DFT results

Co₃RbO₆, (010)-oriented film, approximately 13 Å thick, indexed in the unit cell of the ordered structure by r2SCAN => WF 5.60 eV
WPt3Ni in C2/c, (010) surface, 13.7 Å film by r2SCAN => WF 5.27 eV
BaLa2Pt in R-3m, (11-20) surface, 6.3 Å film by optB88-vdW => WF 1.74 eV
epsilon-FeSi-type NiSi, (001)-oriented surface, film thickness 11.2 Å by BLYP => WF 4.19 eV; vs expt.: NiSi (Pnma): work function 4.82 eV
TaTi₂Ge₆ in C222, No. 21, (001)-oriented surface, film thickness 13.5 Å by r2SCAN => WF 4.16 eV
RhZn, (110) film, about 10 Å thick, with Ag for the outermost Rh by LDA => WF 4.82 eV
Rh2AsSb in P21/c, (001) surface, 14.4 Å film by r2SCAN => WF 4.82 eV
PtAu3 in I4/mmm, (100) surface, 4.1 Å film by PBEsol => WF 5.59 eV